PBEsol gives Si (top layer: 33 nm, P 4×10²⁰ cm⁻³, substrate: B 1×10¹⁸ cm⁻³, anneal: 0.004 s at 1250 °C) a Rsh of 145 Ω/sq and an active surface doping concentration of 34.8 10¹⁹ cm⁻³.